Simulation summary

Calculations on AsBiGeO6 (R3, no. 146) with a calculation of effective masses (r2SCAN on HSE06's structure, without spin-orbit coupling) yield a minimum eigenvalue of the hole effective-mass tensor of 1.14 m_e, a largest principal effective mass of holes of 4.07 m_e, a separation ΔE between the top valence band and the next lower band at the hole band edge of 0.64 eV, a smallest splitting between the lowest and next conduction bands near the conduction band minimum of 1.93 eV and a minimum splitting between the top two valence bands near the VBM of 0.54 eV. With a calculation of effective masses (r2SCAN on HSE06's structure, without spin-orbit coupling), we obtain for indium sesquioxide (P-3m1, no. 164) a minimum eigenvalue of the hole effective-mass tensor of 0.66 m_e, a largest principal effective mass of holes of 3.12 m_e, a separation ΔE between the top valence band and the next lower band at the hole band edge of 0.60 eV, a minimum vertical separation between the two lowest conduction bands near the CBM (r2SCAN) of 4.12 eV and a minimum splitting between the top two valence bands near the VBM of 0.22 eV. With a calculation of effective masses (r2SCAN on HSE06's structure, without spin-orbit coupling), we obtain for post-perovskite CaO3Pt a minimum eigenvalue of the hole effective-mass tensor of 1.02 m_e, a largest principal effective mass of holes of 23.88 m_e, a separation ΔE between the top valence band and the next lower band at the hole band edge of 0.30 eV, a smallest splitting between the lowest and next conduction bands near the conduction band minimum of 0.00 eV, a minimum splitting between the top two valence bands near the VBM of 0.15 eV and an average effective mass of the heavier carrier (r2SCAN) of 2.48 m_e. With a calculation of effective masses (r2SCAN on HSE06's structure, without spin-orbit coupling), we obtain for CdO6SnTe (R3, no. 146) a minimum eigenvalue of the hole effective-mass tensor of 7.77 m_e, a largest principal effective mass of holes of 8.65 m_e, a separation ΔE between the top valence band and the next lower band at the hole band edge of 0.15 eV, a smallest splitting between the lowest and next conduction bands near the conduction band minimum of 4.10 eV and a minimum splitting between the top two valence bands near the VBM of 0.00 eV. Calculations on BCsHgO3 (P2_13, no. 198) with a calculation of effective masses (r2SCAN on HSE06's structure, without spin-orbit coupling) yield a minimum eigenvalue of the hole effective-mass tensor of 3.69 m_e, a largest principal effective mass of holes of 3.69 m_e, a separation ΔE between the top valence band and the next lower band at the hole band edge of 0.23 eV, a smallest splitting between the lowest and next conduction bands near the conduction band minimum of 2.51 eV, a minimum splitting between the top two valence bands near the VBM of 0.00 eV and an abs(Ec↑ − Ec↓) of 0.00 eV. With a calculation of effective masses (r2SCAN on HSE06+D3's structure, without spin-orbit coupling), we obtain for Cd2I7La (C2/m, no. 12) a minimum eigenvalue of the hole effective-mass tensor of 1.69 m_e, a largest principal effective mass of holes of 3.34 m_e, a separation ΔE between the top valence band and the next lower band at the hole band edge of 0.26 eV, a smallest splitting between the lowest and next conduction bands near the conduction band minimum of 0.09 eV, a minimum splitting between the top two valence bands near the VBM of 0.09 eV and an abs(Ec↑ − Ec↓) of 0.00 eV. Calculations on aluminium antimonate (P2/c, no. 13) with a calculation of effective masses (r2SCAN on HSE06's structure, without spin-orbit coupling) yield a minimum eigenvalue of the hole effective-mass tensor of 1.31 m_e, a largest principal effective mass of holes of 9.97 m_e, a separation ΔE between the top valence band and the next lower band at the hole band edge of 0.38 eV, a smallest splitting between the lowest and next conduction bands near the conduction band minimum of 2.68 eV and a minimum splitting between the top two valence bands near the VBM of 0.08 eV. Calculations on Bi4O9Y2 (C222, no. 21) with a calculation of effective masses (r2SCAN on HSE06's structure, without spin-orbit coupling) yield a minimum eigenvalue of the hole effective-mass tensor of 1.72 m_e, a largest principal effective mass of holes of 5.51 m_e, a separation ΔE between the top valence band and the next lower band at the hole band edge of 0.28 eV, a smallest splitting between the lowest and next conduction bands near the conduction band minimum of 1.65 eV, a minimum splitting between the top two valence bands near the VBM of 0.00 eV and an abs(Ec↑ − Ec↓) of 0.00 eV. With r2SCAN+rVV10, we obtain for Ag2Cd5In4Se12 (P2_1, no. 4) a minimum eigenvalue of the hole effective-mass tensor of 1.37 m_e, a largest principal effective mass of holes of 2.22 m_e, a hole density-of-states effective mass of 1.77 m_e, a separation ΔE between the top valence band and the next lower band at the hole band edge of 0.03 eV, a minimum splitting between the top two valence bands near the VBM of 0.01 eV and an energy separation between the VBM and the opposite-spin valence band edge of 0.00 eV. With a calculation of effective masses (r2SCAN on HSE06's structure, without spin-orbit coupling), we obtain for Sr3SnSe2S2 (Fmm2) a minimum eigenvalue of the hole effective-mass tensor of 0.14 m_e, a largest principal effective mass of holes of 9.01 m_e, a separation ΔE between the top valence band and the next lower band at the hole band edge of 1.98 eV, a smallest splitting between the lowest and next conduction bands near the conduction band minimum of 0.03 eV, a minimum splitting between the top two valence bands near the VBM of 1.86 eV and an abs(Ec↑ − Ec↓) of 0.00 eV. With a calculation of effective masses (r2SCAN on HSE06's structure, without spin-orbit coupling), we obtain for Ba2BiLuO6 (Fm-3m, no. 225) a minimum eigenvalue of the hole effective-mass tensor of 1.16 m_e, a largest principal effective mass of holes of 1.16 m_e, a separation ΔE between the top valence band and the next lower band at the hole band edge of 0.00 eV, a smallest splitting between the lowest and next conduction bands near the conduction band minimum of 2.63 eV and a minimum splitting between the top two valence bands near the VBM of 0.00 eV. With a calculation of effective masses (r2SCAN on HSE06+D3's structure, without spin-orbit coupling), we obtain for MgGeSb2I4 (P3m1) a minimum eigenvalue of the hole effective-mass tensor of 1.00 m_e, a largest principal effective mass of holes of 1.53 m_e, a separation ΔE between the top valence band and the next lower band at the hole band edge of 0.67 eV, a smallest splitting between the lowest and next conduction bands near the conduction band minimum of 0.18 eV and a minimum splitting between the top two valence bands near the VBM of 0.59 eV. With a calculation of effective masses (r2SCAN on HSE06's structure, without spin-orbit coupling), we obtain for HgO3Ta (C2/m, no. 12) a minimum eigenvalue of the hole effective-mass tensor of 0.82 m_e, a largest principal effective mass of holes of 11.12 m_e, a separation ΔE between the top valence band and the next lower band at the hole band edge of 0.75 eV, a smallest splitting between the lowest and next conduction bands near the conduction band minimum of 0.95 eV and a minimum splitting between the top two valence bands near the VBM of 0.60 eV. With a calculation of effective masses (r2SCAN on HSE06's structure, without spin-orbit coupling), we obtain for magnesia a minimum eigenvalue of the hole effective-mass tensor of 2.24 m_e, a largest principal effective mass of holes of 2.24 m_e, a separation ΔE between the top valence band and the next lower band at the hole band edge of 0.00 eV, a smallest splitting between the lowest and next conduction bands near the conduction band minimum of 5.00 eV and a minimum splitting between the top two valence bands near the VBM of 0.00 eV. Calculations on ordered InGe0.5Si0.5O3 (P-31c, no. 163) with a calculation of effective masses (r2SCAN on HSE06's structure, without spin-orbit coupling) yield a minimum eigenvalue of the hole effective-mass tensor of 0.26 m_e, a largest principal effective mass of holes of 2.48 m_e, a separation ΔE between the top valence band and the next lower band at the hole band edge of 0.98 eV, a smallest splitting between the lowest and next conduction bands near the conduction band minimum of 1.43 eV, a minimum splitting between the top two valence bands near the VBM of 0.76 eV and an abs(Ec↑ − Ec↓) of 0.00 eV. With a calculation of effective masses (r2SCAN on HSE06's structure, without spin-orbit coupling), we obtain for ordered In0.75Al0.25As0.25P0.75 (Pmm2, no. 25) a minimum eigenvalue of the hole effective-mass tensor of 0.16 m_e, a largest principal effective mass of holes of 26.87 m_e, a separation ΔE between the top valence band and the next lower band at the hole band edge of 0.65 eV, a smallest splitting between the lowest and next conduction bands near the conduction band minimum of 0.49 eV, a minimum splitting between the top two valence bands near the VBM of 0.05 eV and an average effective mass of the heavier carrier (r2SCAN) of 0.39 m_e. Calculations on PMW (R3, no. 146) with a calculation of effective masses (r2SCAN on HSE06's structure, without spin-orbit coupling) yield a minimum eigenvalue of the hole effective-mass tensor of 0.76 m_e, a largest principal effective mass of holes of 0.91 m_e, a separation ΔE between the top valence band and the next lower band at the hole band edge of 0.60 eV, a smallest splitting between the lowest and next conduction bands near the conduction band minimum of 0.00 eV and a minimum splitting between the top two valence bands near the VBM of 0.52 eV. With a calculation of effective masses (r2SCAN on HSE06's structure, without spin-orbit coupling), we obtain for AlNaSe2 (I-42d, no. 122) a minimum eigenvalue of the hole effective-mass tensor of 0.71 m_e, a largest principal effective mass of holes of 1.58 m_e, a separation ΔE between the top valence band and the next lower band at the hole band edge of 0.37 eV, a smallest splitting between the lowest and next conduction bands near the conduction band minimum of 0.64 eV and a minimum vertical separation between the two highest valence bands near the VBM (r2SCAN) of 0.29 eV. With a calculation of effective masses (r2SCAN on HSE06+D3's structure, without spin-orbit coupling), we obtain for ZrSe2 (P-3m1) a minimum eigenvalue of the hole effective-mass tensor of 0.16 m_e, a largest principal effective mass of holes of 1.44 m_e, a separation ΔE between the top valence band and the next lower band at the hole band edge of 0.21 eV, a smallest splitting between the lowest and next conduction bands near the conduction band minimum of 2.38 eV, a minimum splitting between the top two valence bands near the VBM of 0.13 eV and an abs(Ec↑ − Ec↓) of 0.00 eV. With a calculation of effective masses (r2SCAN on HSE06's structure, without spin-orbit coupling), we obtain for tetragonal barium carbodiimide a minimum eigenvalue of the hole effective-mass tensor of 0.74 m_e, a largest principal effective mass of holes of 5.59 m_e, a separation ΔE between the top valence band and the next lower band at the hole band edge of 0.51 eV, a smallest splitting between the lowest and next conduction bands near the conduction band minimum of 2.21 eV and a minimum splitting between the top two valence bands near the VBM of 0.29 eV. With r2SCAN+D4, we obtain for zirconium nitride bromide (R-3m, no. 166) a minimum eigenvalue of the hole effective-mass tensor of 0.69 m_e, a largest principal effective mass of holes of 1.70 m_e, a separation ΔE between the top valence band and the next lower band at the hole band edge of 0.83 eV and a mean valence-band hole mass parallel to the layers of 1.70 m_e. Calculations on thallium(I) tellurite (P3, no. 143) with a calculation of effective masses (r2SCAN on HSE06's structure, without spin-orbit coupling) yield a minimum eigenvalue of the hole effective-mass tensor of 0.61 m_e, a largest principal effective mass of holes of 1.19 m_e, a separation ΔE between the top valence band and the next lower band at the hole band edge of 1.06 eV, a smallest splitting between the lowest and next conduction bands near the conduction band minimum of 1.17 eV and a minimum splitting between the top two valence bands near the VBM of 0.95 eV. Calculations on Al2In2O7Sb2 (P-3m1, no. 164) with a calculation of effective masses (r2SCAN on HSE06's structure, without spin-orbit coupling) yield a minimum eigenvalue of the hole effective-mass tensor of 4.64 m_e, a largest principal effective mass of holes of 18.33 m_e, a separation ΔE between the top valence band and the next lower band at the hole band edge of 0.00 eV, a smallest splitting between the lowest and next conduction bands near the conduction band minimum of 0.79 eV and a minimum splitting between the top two valence bands near the VBM of 0.00 eV. With a calculation of effective masses (r2SCAN on HSE06's structure, without spin-orbit coupling), we obtain for GaO6SbSr2 (R3, no. 146) a minimum eigenvalue of the hole effective-mass tensor of 3.92 m_e, a largest principal effective mass of holes of 5.12 m_e, a separation ΔE between the top valence band and the next lower band at the hole band edge of 0.12 eV, a smallest splitting between the lowest and next conduction bands near the conduction band minimum of 3.04 eV and a minimum splitting between the top two valence bands near the VBM of 0.00 eV.